crystal, symmetry, method, computed least direct gap [eV], computed band gap with spin-orbit coupling [eV]
Au₃F₈, No. 14, HSE06, 2.99, 2.60